First-principles data

r2SCAN gives Pt3Au [R-3m] a shortest Au–Au bond length of 2.80 Å and a shortest Pt–Pt bond length of 2.80 Å.
r2SCAN predicts that tetragonal Cs2KMg2F7 [No. 139] has an electron occupation of the 5p subshell per cesium atom of 5.9, a DOS-weighted average of E − E_VBM over occupied Cs 5p states of -4.82 eV, an electron occupation of the 3p subshell per potassium atom of 6.0, a DOS-weighted average of E − E_VBM over occupied K 3p states of -9.37 eV, an electron occupation of the 2p subshell per fluorine atom of 5.8 and a DOS-weighted average of E − E_VBM over occupied F 2p states of -1.08 eV.
r2SCAN predicts that hexagonal Sm3CuGeS7 [No. 173] has an electron DOS effective mass of 1.2 m₀, a Nc at 300 K of 3.3e+19 cm^-3, a splitting between the lowest and second-lowest conduction bands of 0.37 eV, a hole effective mass mp* of 1.4 m₀, a hole density-of-states effective mass of 2.4 m₀ and an effective density of states for holes at T = 300 K of 9.1e+19 cm^-3.
HSE06 predicts that Ba4Mn3CmO12 [C2/m] has a magnitude of the largest Cm magnetic moment within an atomic sphere of 5.50 μ_B and a max abs(m) in Mn atomic spheres of 2.60 μ_B.
r2SCAN gives tetragonal Nb4Ir5Al [No. 123] an ε″ (interband, 3 eV) of 25 and an ε″ (interband, 5 eV) of 14.
HSE06 gives trigonal Ra3PoSe2 [No. 164] a theoretical VBM–CBM gap of 2.34 eV.
r2SCAN predicts that La2PtAu3 [Pmm2] has a g(EF) of 0.59 per eV per atom.
r²SCAN+U+rVV10 shifted to the HSE06 gap gives monoclinic MnInCl6 [No. 5] a n at 589 nm along the indicatrix axis 45° from the crystallographic c axis of 1.95, a refractive index nb at 589 nm of 1.99 and a refractive index at 589 nm for light polarized at 28° to a of 2.26.
r2SCAN predicts that hexagonal ZrIrSn [No. 189] has an average QTAIM charge of Zr of 1.71 e, an average QTAIM charge of Ir of -1.89 e and an average QTAIM charge of Sn of 0.18 e.
r²SCAN shifted to the HSE06 gap predicts that cubic Cs2NaNdF6 [No. 225] (remark: 4f levels left out) has a n∞ of 1.50, a high-frequency dielectric constant of 2.26, a refractive index at a wavelength of 589 nm of 1.51, a Vd of 83, a direct absorption edge (α = 1 μm⁻¹) of 9.00 eV and a theoretical onset–gap separation (E_onset − E_gap) of 0.03 eV.
r2SCAN predicts that the 119Sn Mössbauer spectrum of tetragonal Sr2Mg4GaSn3 [No. 115] has a mean IS (vs. CaSnO3 or SnO2) of 1.90 mm/s.
r²SCAN with spin–orbit coupling gives ZnAlAsSe [R3m] a spin-orbit split-off energy of 0.30 eV, a valence-band spin splitting of 0.00 meV and a conduction-band spin splitting of 0.00 meV.
r²SCAN+rVV10 predicts that C11H19NO5 [P21] has an electron mass parallel to the b-axis of 14 m₀, an effective electron mass at 4° to the [101] direction of 16 m₀ and an effective electron mass at 22° to the [10−1] direction of 30 m₀.
r²SCAN+rVV10 predicts that monoclinic HgNbI6 [No. 12] has an average QTAIM charge of Hg of 0.45 e, an average QTAIM charge of Nb of 1.68 e and an average QTAIM charge of I of -0.36 e.
r2SCAN gives orthorhombic ordered Hg0.5Zn0.5S [No. 31] a stiffness matrix element C11 of 97.6 GPa, a stiffness matrix element C12 of 36.5 GPa, a stiffness matrix element C13 of 55.5 GPa, a stiffness matrix element C22 of 114 GPa, a stiffness matrix element C23 of 60.0 GPa and a stiffness matrix element C33 of 85.9 GPa.
r2SCAN gives monoclinic CaLaCu2 [No. 11] a stiffness matrix element C11 of 46.7 GPa, a stiffness matrix element C12 of 44.0 GPa, a stiffness matrix element C13 of 26.9 GPa, a stiffness matrix element C22 of 68.2 GPa, a stiffness matrix element C23 of 42.4 GPa and a stiffness matrix element C33 of 70.1 GPa.
r2SCAN predicts that monoclinic Y2Mo2Ge2C [No. 12] has a centre of gravity of the occupied Ge 4p states with respect to the Fermi energy of -3.19 eV, an electron occupation of the 2p subshell per carbon atom of 3.2 and a centre of gravity of the occupied C 2p states with respect to the Fermi energy of -3.55 eV.
r²SCAN+rVV10 shifted to the HSE06 gap gives monoclinic C17H17N3O [No. 4] a n∞ of 1.78, a high-frequency dielectric constant of 3.17, a refractive index at a wavelength of 589 nm of 1.83, a static electronic birefringence of 0.237, a Δn at 589 nm of 0.273 and a Vd of 22.
r²SCAN+rVV10 gives orthorhombic Na5TaS4Cl2 [No. 38] a b-axis hole mass mh,b of 0.56 m₀, a c-axis hole effective mass of 3.5 m₀ and a hole eff. mass (a direction) of 35 m₀.
r²SCAN+rVV10 predicts that triclinic LiC5H3O4N2·H2O [No. 1] has a compression modulus of 29 GPa.
r²SCAN+rVV10 predicts that hexagonal PaHCl2 [No. 194] has a R(450 nm) of 10 %, a R(550 nm) of 5 %, a R(633 nm) of 9 % and a R(650 nm) of 10 %.
HSE06 gives K3TcO5 [P3121] a theoretical min. direct gap of 3.42 eV and a theoretical fundamental gap including spin–orbit effects of 3.38 eV.
r²SCAN+rVV10 predicts that orthorhombic TlInI2 [No. 38] has a hole eff. mass (a direction) of 0.45 m₀, a b-axis hole mass mh,b of 0.62 m₀ and a c-axis hole effective mass of 0.72 m₀.
r2SCAN predicts that tetragonal Y3PdAg2 [No. 123] (remark: metallic, and in good metals electrons carry most of the heat) has a Wiedemann–Franz estimate of κe at T = 300 K of 36 W/m·K, a B/G ratio of 2.69, a vl of 4.08 km s⁻¹, a transverse speed of sound of 2.04 km s⁻¹, an average speed of sound of 2.29 km s⁻¹, a Debye characteristic temperature of 239 K and a theoretical minimum κL of 0.56 W/m·K.